DFT results

[r2SCAN+rVV10] tetragonal Ag₂BaGeS₄(100) on top of InSe(0001) (P6₃/mmc): work of separation = 0.231 J/m², shortest distance across = 3.37 Å, interface dipole = 0.118 eV
[HSE06 with r2SCAN's spin-orbit shift] monolayer LaOI stacked on monolayer PbFI: theoretical lower sheet's gap = 2.77 eV, theoretical upper sheet's gap = 4.50 eV
[r2SCAN+rVV10] tetragonal Zr₂Ni(110) on top of orthorhombic Al₄CO₄(110): shortest distance across = 2.19 Å, interface dipole = -0.472 eV
[r2SCAN+rVV10 with HSE06 band edges] Fm-3m LaN(100) on Fd-3m Si(110), fit 4: valence offset (film less substrate) = -0.562 eV, conduction offset (film less substrate) = -1.04 eV
[r2SCAN+rVV10] P-31m Ta2N(10-10) on R-3m Sb(0001): work of separation = 1.90 J/m², shortest distance across = 2.73 Å, contact potential = -0.0291 eV
[r2SCAN+rVV10 with HSE06 band edges] tetragonal LaCuOS(102)/tetragonal AlGaAs₂(100) [zincblende (110)] heterojunction: valence offset (film less substrate) = -0.495 eV, conduction offset (film less substrate) = 0.612 eV
[r2SCAN+rVV10] cubic TiC(100) on top of orthorhombic Cu₂HgSiS₄(010): shortest distance across = 1.89 Å, interface dipole = -0.620 eV
[r2SCAN with HSE06 band edges] ZrSi2 on Ga2AsSb(001) (remark: this method failed a lab check: a barrier's change between two contacts on one III–V crystal; this method failed a lab check: a barrier's change between two nitrides or other such compounds on Si or Ge): electron barrier = 0.293 eV, hole barrier = 0.118 eV